Calculated properties

Li₄Se₃S (P3m1) by MACE-MPA-0 (machine-learned potential) => frequency of the lowest Γ-point optical mode (negative values denote imaginary frequencies) 32.64 1/cm
calcium zirconium sulfide (Ca₆ZrS₈) (Fm-3m) by DFT-r2SCAN => frequency of the lowest Γ-point optical mode (negative values denote imaginary frequencies) 108.1 1/cm
Cd₃Hg₃S₂Se₄ (P-3m1) by DFT-PBEsol => frequency of the lowest Γ-point optical mode (negative values denote imaginary frequencies) -53.24 1/cm
LaBi₂O₄Br (P4/mmm) by MACE-MPA-0 (machine-learned potential) => frequency of the lowest Γ-point optical mode (negative values denote imaginary frequencies) 33.47 1/cm